DFT results

Q: What does time-dependent r2SCAN give for IrMgO4 (Cmmm)?
A: The main EELS peak energy (TDDFT) is 27.8 eV.

Q: What does Boltzmann equation in r2SCAN+rVV10 give for ordered Mg0.4Cd0.2Zn0.4Se (Imm2)?
A: The ratio of largest to smallest principal lattice thermal conductivity at room temperature from the phonon Boltzmann equation at the r²SCAN level is 1.63, the minimum principal component of κph(300 K) from the BTE at the r²SCAN level is 4.89 W/m·K, the average frequency-normalised phonon broadening at room temperature from r2SCAN including dispersion interactions is 1.1 % and the average lattice thermal conductivity at room temperature from the Boltzmann transport equation with r2SCAN is 6.47 W/m·K.